Simulation summary

Compound; Symmetry; System; Theory; Remark; Result
amorphous InGaZnO4 with a low mass density of 4.75 g cm⁻³; -; O atom (bonded to 1 In, 1 Ga and 2 Zn at 1.85 to 2.20 Å), sample 5, generated by quenching, no defect introduced; HSE06 on r2SCAN geometries; "such values missed their lab check; a learned potential made the glass"; nuclear quadrupole coupling constant C_Q of ¹⁷O -2.90 MHz
intermetallic Ni5Al3; Cmmm; interstitial chlorine atom, cell chosen so that a < b; DFT-PBEsol; "not checked against measurements; a host atom left its site as it relaxed; may not be converged with the cell's size"; "relative formation energy of Cl (most stable site = 0) under extreme Ni-rich conditions, at which a native defect forms at no energy cost 2.15 eV; relative formation energy of Cl (most stable site = 0) under extreme Al-rich conditions, at which a native defect forms at no energy cost 1.94 eV; formation energy relative to the most stable Cl site, at the midpoint of the chemical potential range 1.86 eV"
Si-terminated IrSi(011) slab (axes b < a < c) carrying adsorbed IrH(PF3)2; -; -; RPBE//rev-vdW-DF2; the same calculation in rev-vdW-DF2 missed its lab check; ΔEf [Ir(s), HF(g), PH3(g), H2(g) reference] -4.25 eV
the reaction CH3Cl* → CH3* + Cl* on Si-terminated C49-TiSi2(021) (axes a < c < b); -; -; rev-vdW-DF2; -; "stretched C-Cl bond length in the TS geometry (bond breaking) 2.34 Å; ν_imag of the transition state (magnitude, slab frozen) 330 cm-1; total net Bader charge of the adsorbed species in the TS geometry -0.46 e; ZPE correction to Ea,fwd -0.10 eV"
amorphous In-Ga-Zn oxide (In:Ga:Zn = 1:1:2); -; "In atom (bonded to 6 O; 2.83 Å from the defect) at interstitial H (charge +1; as a hydroxyl; nearest metals Zn at 2.3 Å, Zn at 2.6 Å, Zn at 2.6 Å, In at 2.7 Å and In at 2.8 Å)"; LAK on r2SCAN geometries; "such values missed their lab check, which had only other elements; a learned potential made the glass"; ¹¹⁵In quadrupolar coupling constant C_Q 237 MHz
a-Si3N4 with 4.3 NH2/nm² and 4.3 NH/nm²; -; phenol adsorbed, 1.16 nm² of surface per supercell; rev-vdW-DF2//r2SCAN+rVV10; "not checked against measurements; one patch of a glass that a learned potential made; the slab has a lower form"; molecular ΔE_ads (negative for binding) -1.01 eV
O-transfer step from adsorbed CH2C(O)CHNCH2O to the Cu(111) surface, CH2C(O)CHNCH2O* → CH2NCHC(CH2)O* + O*; -; -; harmonic transition-state theory on optB88-vdW//rev-vdW-DF2; the same calculation in rev-vdW-DF2 missed its lab check on barriers; "lg(k_fwd/s⁻¹) at 200 °C 3.6; lg(k_fwd/s⁻¹) at 300 °C 5.2; lg(k_fwd/s⁻¹) at 400 °C 6.3; log10 of the reverse reaction rate per site in s⁻¹ at unit coverages and 300 °C 10.7"
perovskite-type NaTaO3; -; (001) epilayer, -2% equibiaxial strain, Pnma, pseudocubic axes chosen so that a ≤ b; DFT (LDA); the same calculation in PBEsol on the r2SCAN+rVV10 structure missed its lab check; "high-frequency dielectric constant along a 5.32; ε∞ (E ∥ b) 5.32; ε∞ (E ∥ c) 5.34"
gaseous LaCl3(NHMe2)⁺; -; doublet, in loosely held pieces, cation of: trichloro(dimethylamine)lanthanum; ωB97X-D3(BJ); -; ZPVE 2.584 eV
OH-terminated α-cristobalite SiO2(101) bearing 4.9 single Si–OH groups per square nanometer; -; "surface O atom (bonded to Si, and to Mo of the adsorbate; 0.4 Å below the adsorbate-free surface's top heavy atom) beside the adsorbed product of the step O-Mo(NtBu)2(NMe2)* → O-Mo(NtBu)(NMe2)(NH)* + Me2C=CH2 (earlier: Mo(NtBu)2(NMe2)2 binds at O-H and loses NMe2 as HNMe2), areal coverage of 0.61 per square nanometer"; PBEsol ΔSCF on r2SCAN+rVV10 geometries; "its lab check passed, but had no case like this; the product may have lower forms"; "O 1s binding energy (referenced to the vacuum level of the adsorbate-free surface, calibrated to one measured line) 536.81 eV; ΔBE(O 1s) vs. the substrate peak -1.13 eV"
sigma-17 [001] symmetric tilt boundary on (530) in face-centred cubic Al; -; -; LAK + Landauer transport; the same calculation in r2SCAN missed its lab check; "resistance-area product 0.420 fΩ m²; electron reflection coefficient R (mean) 36.5 %; ballistic Landauer conductance per unit area 0.8691 ×10¹⁵ S/m²"
reaction of adsorbed Ti(NH)Cl2 to give adsorbed Ti(HCl)NCl on a slab of TiN(100) terminated by N/Ti; -; -; rev-vdW-DF2; this method puts whole depositions too far uphill; ΔE_rxn (species adsorbed separately) 2.86 eV
pristine (0001) facet of α-phase Al2O3; -; "surface Al atom (bonded to 3 O, and to C of the adsorbate; 0.7 Å above the adsorbate-free surface's top heavy atom) beside reacted SiMe3F (split into C2H6FSi (on Al and O) and CH3 (on Al)), areal coverage of 0.73 per square nanometer"; PBEsol ΔSCF on r2SCAN+rVV10 geometries; "its lab check passed, but had no case like this; its calibration, in a metal, may not carry over; other products may be lower"; Al 2p3/2 binding energy (referenced to the vacuum level of the adsorbate-free surface, calibrated to one measured line) 77.97 eV
RuCl2(CO)2* on I-precovered Ru(0001), 4.9 I nm⁻²; -; slab area 1.02 × 10⁻¹⁴ cm² per cell; r2SCAN+rVV10//rev-vdW-DF2; the same calculation in rev-vdW-DF2 missed its lab check on clean surfaces; E_f [Ru(s)/CH4(g)/H2O(g)/HCl(g)/H2(g) references] 2.22 eV
zb-Al0.75Sc0.25N:Y with Y on 8.33% of cation sites; -; σ = 0, single SQS configuration, Al32Sc12Y4N48; r2SCAN+rVV10; -; "mean Bader charge on Al atoms 2.48 e; mean Bader charge on Sc atoms 1.86 e; mean Bader charge on Y atoms 1.95 e; mean Bader charge on N atoms -2.28 e"
gaseous SnMe2(OH)⁺; -; singlet, cation of: hydroxodimethyltin; ωB97X-D3(BJ); -; "centre-to-ligand Sn–C distance 2.090 Å; internuclear separation R(Sn–O) 1.909 Å; C–Sn–C angle 137 °; smallest C–Sn–O bond angle 108 °; max. bond angle C-Sn-O 115 °"
amorphous In-Ga-Zn-O (In:Ga:Zn = 4:2:3); -; "O atom (bonded to 1 In and 2 Zn; 3.53 Å from the defect) at interstitial H (charge +1; as a hydroxyl; nearest metals In at 2.6 Å, In at 2.6 Å, In at 2.7 Å, Ga at 2.8 Å and In at 3.0 Å)"; LAK on r2SCAN geometries; "such values missed their lab check; a learned potential made the glass"; nuclear quadrupole coupling constant C_Q of ¹⁷O 3.88 MHz
bare NiAl(110); -; "Cl atom (bonded to Al, and to Al of the surface; one of 2 alike) of intact adsorbed AlMeCl2, coverage 1.08 per nm²"; r2SCAN+rVV10; -; "d_Cl-Al 2.29 Å; d(Cl–Al_surf) 2.42 Å; height h above the top non-H atom of the adsorbate-free slab 2.6 Å"
HfO2 (polar orthorhombic Pca2₁) doped with Ga on 18.8% of the cation sublattice and charge-balanced by vacancies on 4.69% of O sites; -; zero stress, single Hf26Ga6O61 SQS, homogeneous polarization switching via Pbcm, O ions crossing the cation planes; DFT-PBEsol; "the same calculation in r2SCAN+rVV10 missed its lab check; real films switch at far lower fields"; "intrinsic coercive field from max. dE/dP along the path, forward switching 15.5 MV/cm; intrinsic Ec from the steepest slope of the path (backward) 19.5 MV/cm"
the gas-phase reaction ScCp2(SMe) → ScCp2 + SMe; -; -; a collision-limit estimate on ωB97M-V//PBE0-D3(BJ); not checked against measurements; "log₁₀ of the upper-bound high-pressure-limit rate coefficient in s⁻¹ at 200 °C -18.2; log₁₀ of the upper-bound high-pressure-limit rate coefficient in s⁻¹ at 300 °C -11.7; log₁₀ of the upper-bound high-pressure-limit rate coefficient in s⁻¹ at 400 °C -7.1"
O-vacancy defect near the interface of an amorphous SiO2 film on amorphous InGaZnO4 (model #2); -; d = 2.3 Å from interface 1 into a-InGaZnO4, first shell 1 Ga / 1 In / 1 Zn; DFT-HSE06; "one site in one model; one charge is only metastable; the defect moves or rebonds away from this site; not converged with the cell's size; an unsure charge correction; a lower structure may be missing; this method missed its lab check; includes rebonding"; "vertical trap level ET − EV(a-InGaZnO4) for charge +1 → +2 1.01 eV; mass-weighted displacement ΔQ between charge states +2 and +1 28.2 amu^½ Å"
clean RuAl(110) surface; -; Ti atom (bonded to 4 O, and to Ru of the surface) of intact adsorbed Ti(OMe)4, areal coverage of 1.00 per square nanometer; PBEsol ΔSCF on r2SCAN+rVV10 geometries; "its lab check passed, but had no case like this; its calibration, in a metal, may not carry over; less sure for a transition metal in a compound"; Ti 2p3/2 binding energy (referenced to the Fermi level, calibrated to one measured line) 455.07 eV
aqueous-phase ligand exchange [Ag(H2O)5]⁺ + C6H4N3⁻ → [Ag(C6H4N3)(H2O)] + 4 H2O; -; ligand, in any protonation state: benzotriazole; r2SCAN-D4/SMD//B3LYP-D4 with no outer waters; "the same calculation in ωB97M-V/SMD missed its lab check; the method's mean absolute error on like measurements is 8.8 log units; a structure keeps a stray imaginary mode"; log K for binding at 25 °C 11.2
the gas-phase reaction SiF3(OEt) → SiF3 + OEt; -; -; ωB97M-V//PBE0-D3(BJ); not checked against measurements; "bond-breaking enthalpy at 298 K 524.2 kJ/mol; ΔrG (298 K, 1 bar) 469 kJ/mol; ΔrG (500 K, 1 bar) 430 kJ/mol; ΔrG (700 K, 1 bar) 390 kJ/mol"
gaseous RhOCl2; -; name: dichlorooxorhodium; binary-encounter-Bethe (BEB) theory on Hartree-Fock orbitals with an ωB97M-V threshold; "not checked against measurements; Hartree-Fock's electronic state may differ from DFT's"; "kiz (Maxwellian, Te = 2 eV) 1.4e-16 m³/s; kiz (Maxwellian, Te = 3 eV) 1.5e-15 m³/s; kiz (Maxwellian, Te = 5 eV) 1.1e-14 m³/s; kiz (Maxwellian, Te = 10 eV) 6.8e-14 m³/s"
the gas-phase dissociation iPr → CMe2 + H; -; parent molecule: isopropyl radical; ωB97M-V//ωB97X-D3(BJ); "not checked against measurements; a ground state's spin is unsure"; bond cleavage energy at 0 K 4.30 eV
gaseous Nb(SiH3)Cl4⁺; -; doublet, rearranged, cation of: tetrachloro(silyl)niobium; ωB97X-D3(BJ); -; ZPVE 0.868 eV
Hf2Si2O5N2 glass; -; reaction Si-N + NH3 → Si-NH2 + H-N of one molecule with one Si-N bond, at one 1.78 Å bond picked for a low transition state, with the attacked Si bonded to 2 O and 2 N, and the leaving N to 1 Si and 3 Hf at angles of 98°, 112° and 136° to the bond, at the transition state; r2SCAN+rVV10; "a learned potential made the glass; the highest of 2 saddles; a higher saddle may lie on the way"; "distance of the departing nitrogen atom from the attacked silicon atom 1.99 Å; distance of the molecule's nitrogen atom from the attacked silicon atom 1.88 Å; distance between the attacking molecule's nitrogen and the transferring hydrogen 1.02 Å; leaving N–transferred H separation 2.62 Å"
dissociation of adsorbed RhCl(CO)2 into adsorbed Rh(CO)2 and Cl on Cl-precovered Rh(111) (6.0 Cl atoms per nm²); -; slab area 1.01 × 10⁻¹⁴ cm² per cell; harmonic transition-state theory on optB88-vdW//rev-vdW-DF2; "the same calculation in rev-vdW-DF2 missed its lab check on clean surfaces' barriers; an adsorbed state may be short-lived; no saddle, and the path may rise further; may be too fast, as any rise to the separated fragments isn't counted"; "lg(k_fwd/s⁻¹) at 200 °C -10.0; lg(k_fwd/s⁻¹) at 300 °C -6.1; lg(k_fwd/s⁻¹) at 400 °C -3.3"
isolated neutral Kr–Cd atom pair; -; positive sign corresponds to δ+ on Cd, lowest electronic state obtained; scalar-relativistic r2SCAN; -; "electric dipole moment at an internuclear distance of 0.3 Å 2.09 D; electric dipole moment at an internuclear distance of 0.35 Å -0.84 D; electric dipole moment at an internuclear distance of 0.4 Å 2.06 D; electric dipole moment at an internuclear distance of 0.45 Å 2.15 D; electric dipole moment at an internuclear distance of 0.5 Å -2.82 D; electric dipole moment at an internuclear distance of 0.6 Å -2.54 D"
amorphous In-Ga-O with In:Ga = 1:5; -; "H atom (neighbours Ga at 1.58 Å (which has 3 O), In at 2.10 Å (5 O); nearest O at 2.61 and 2.84 Å) at an O vacancy holding one H (charge 0; as H on metal; the missing O was bonded to 1 In and 2 Ga; nearest metals Ga at 1.8 Å, Ga at 2.0 Å, In at 2.1 Å, Ga at 3.6 Å and Ga at 3.6 Å)"; HSE06 on r2SCAN geometries; "not checked against measurements; a learned potential made the glass; it may ionize in a larger cell; this form is never the stable one in HSE06"; "isotropic ¹H HFCC 64.5 MHz; principal value of A(¹H) with the smallest magnitude 57.9 MHz; intermediate-magnitude principal value of the ¹H hyperfine tensor 59.9 MHz; ¹H A-tensor principal value (largest by absolute value) 75.8 MHz"
amorphous In-Ga-Zn-O (In:Ga:Zn = 2:2:1); -; O atom (bonded to 3 In and 1 Zn at 2.12 to 2.25 Å), sample 8, generated by quenching, no defect introduced; LAK on r2SCAN geometries; "such values missed their lab check; a learned potential made the glass"; nuclear quadrupole coupling constant C_Q of ¹⁷O 2.27 MHz